First-principles data

- AuCu (R-3m), Cd substituting for Au, 1 in 16: DFT (r2SCAN) ΔE_sub -0.1 eV
- monoclinic Ta4W3Mo4 (No. 12), (1 1 0) surface, 4.4 Å thick layer: DFT (r2SCAN) avg. NN distance rNN 2.533 Å, vertical distance between the film's topmost and bottommost nuclei 3.247 Å, minimum atomic pair distance r_min 2.486 Å
- monoclinic Mg4Co (No. 15), (0 0 1) surface, 3.9 Å thick layer: DFT (LDA) (remark: doubtful: it includes the strain energy of another functional's geometry) surface energy γ 1.1 J/m^2
- orthorhombic La2Ir2Ni (No. 71): BLYP V/N 22 A^3/atom
- trigonal LaYGa2Al2 (No. 164): PET-MAD-S 1.6 (machine-learned potential) lowest ω_opt(Γ) (< 0 if imaginary) 68.19 cm-1
- monoclinic SrPt3 (No. 12): DFT (r2SCAN) cell parameter a 9.499 Å, unit-cell edge length b 5.485 Å, c 9.425 Å
- orthorhombic ZrCoSi (No. 62), (0 1 0) surface, 7.6 Å thick layer: DFT (r2SCAN) calculated band gap Eg 0.0 eV
- tetragonal NaLiMnBr4 (No. 82): DFT (PBEsol) V/N 32 A^3/atom
- rhombohedral Li2HfTeO6 (No. 146), neutral Hf vacancy (V(Hf)), 70-atom supercell, referenced to the pure elements: DFT (r2SCAN) E_form 17.9 eV
- trigonal Ti10Ga6N (No. 162), Al atom occupying a Ga lattice site (Al(Ga)), 16.7% Al-doped: DFT (r2SCAN) cell parameter a 7.586 Å, c 5.257 Å, mean distance between the dopant and its 12 nearest neighbours 2.844 Å, lattice volume change on a per-atom basis 0.556 %
- orthorhombic barium magnesium tetrafluoride (No. 63), (0 1 0) surface, 21.6 Å thick layer: hybrid DFT (HSE06) avg. NN distance rNN 2.077 Å, vertical distance between the film's topmost and bottommost nuclei 19.66 Å, minimum atomic pair distance r_min 1.922 Å
- hexagonal PtNi2Cu3 (No. 187): DFT (r2SCAN) E_f 0.0 eV per atom
- trigonal Ti2TaRu6Al3 (No. 164), (10-10) surface, 11.1 Å thick layer: vdW-DF2 (remark: doubtful: it includes the strain energy of another functional's geometry) surface energy γ 2.1 J/m^2
- monoclinic Cd4HgZnTe6 (No. 8), neutral Te vacancy (V(Te)) (site 1 of 6), cell size N_atoms = 36: hybrid DFT (HSE06) calculated largest spacing between adjacent energy levels near the Fermi level 1.482 eV, calculated electronic gap between occupied and empty levels 1.482 eV
- Mn2ZrWO8 (Cmmm), (010) surface, 10.5 Å film: hybrid DFT (HSE06) (remark: not the ground state) largest atomic spin magnetic moment 3.543 Bohr magnetons
- orthorhombic HPN2 (No. 19), neutral N vacancy (V(N)) (3-fold site), 32-atom supercell, referenced to the pure elements: MACE-MPA-0 (machine-learned potential) E_form 2.7 eV
- tetragonal Pd3Sn (No. 139), (1 0 0) surface, 6.1 Å thick layer: DFT (r2SCAN) work function 4.6 eV
- tetragonal Y5AuCu4 (No. 123), (1 0 1) surface, 10.2 Å thick layer: HSEsol (remark: doubtful: it includes the strain energy of another functional's geometry) surface energy γ 1.4 J/m^2
- CoNi4 (I4/m), (001) surface, 3.5 Å film: r2SCAN+rVV10 near-Fermi-level density of states (DOS, window half-width ≈ 0.2 eV) 1.240 states/eV per atom, spin polarization near the Fermi level -72.73 %, largest atomic spin magnetic moment 2.146 Bohr magnetons
- wurtzite-derived magnesium germanium nitride, Zn atom occupying a Ge lattice site (Zn(Ge)), 1 in every 8 substituted: LAK cell spin magnetic moment 2 Bohr magnetons, largest atomic spin magnetic moment 0.372 Bohr magnetons
- Fe4Pd4Ni5, thin (100)-oriented layer, ≈9-Å-thick layer, indices in the ordered crystal's lattice basis: hybrid DFT (HSE06) total magnetic moment per atom 1.4 Bohr magnetons per atom
- rhombohedral Pt7Ag6 (No. 166), (10-11) surface, 13.5 Å thick layer: mBEEF work function 4.8 eV
- orthorhombic MnCoSi (No. 62): PET-OMat-S (machine-learned potential) E_f -0.5 eV per atom
- rhombohedral LaAuO (No. 166), (11-20) surface, 10.1 Å thick layer: vdW-DF2 (remark: doubtful: it includes the strain energy of another functional's geometry) surface energy γ 0.7 J/m^2